Computed values

Ba2EuNbO6 (Fm-3m) | DFT (PBE) | energy of formation -2.89 eV per atom
rock salt YC | DFT (r2SCAN) | energy of formation -0.08 eV per atom